{"formula": "In2TiO3", "sg": "Pnma", "case": "(100) surface, 6.0 Å film", "xc": "r²SCAN", "surface energy per unit area [J/m^2]": 0.33}
{"formula": "magnesium yttrium hafnium oxide (MgY2HfO6)", "sg": "P21/c", "case": "(010) surface plane, 11.3 Å thick film", "xc": "HISS", "remark": "doubtful: it includes the strain energy of another functional's geometry", "surface energy per unit area [J/m^2]": 1.53}
{"formula": "Ag-Zn compound Ag4Zn5", "sg": "I4/mmm", "case": "(100) surface plane, 12.4 Å thick film", "xc": "r²SCAN", "surface energy per unit area [J/m^2]": 1.07}
{"formula": "La2ScTe2S2", "sg": "I4/mmm", "case": "(100) surface plane, 7.2 Å thick film", "xc": "r²SCAN", "surface energy per unit area [J/m^2]": 0.59}
{"formula": "Cs3H2F", "sg": "Immm", "case": "(001) surface plane, 6.5 Å thick film", "xc": "HSE06", "surface energy per unit area [J/m^2]": 0.23}
{"formula": "zirconium iridium arsenide (ZrIrAs)", "sg": "Imm2", "case": "(100) surface plane, 8.3 Å thick film", "xc": "SevenNet-l3i5 (machine-learned potential)", "surface energy per unit area [J/m^2]": 1.40}
{"formula": "calcium beryllium nitride (Ca2BeN2)", "sg": "I4/mmm", "case": "(100) surface plane, 7.0 Å thick film", "xc": "PBEsol+D3(BJ)", "remark": "doubtful: it includes the strain energy of another functional's geometry", "surface energy per unit area [J/m^2]": 1.74}
{"formula": "TaMo3", "sg": "Fm-3m", "case": "(110) surface, 11.2 Å film", "xc": "PBEsol", "surface energy per unit area [J/m^2]": 3.15}
{"formula": "yttrium platinum phosphide (Y2Pt6P)", "sg": "R-3m", "case": "(0001) surface plane, 22.7 Å thick film", "xc": "r²SCAN+SOC", "remark": "doubtful: it includes the strain energy of another functional's geometry", "surface energy per unit area [J/m^2]": 1.09}
{"formula": "TiAuZn2", "sg": "F-43m", "case": "(110) surface, 4.4 Å film", "xc": "LDA", "remark": "doubtful: it includes the strain energy of another functional's geometry", "surface energy per unit area [J/m^2]": 1.51}
{"formula": "HfSb2", "sg": "I4/mcm", "case": "(101) surface, 6.8 Å film", "xc": "PET-OMat-S (machine-learned potential)", "surface energy per unit area [J/m^2]": 0.61}
{"formula": "AcHO2", "sg": "P21", "case": "(100) surface plane, 17.0 Å thick film", "xc": "r²SCAN", "surface energy per unit area [J/m^2]": 0.56}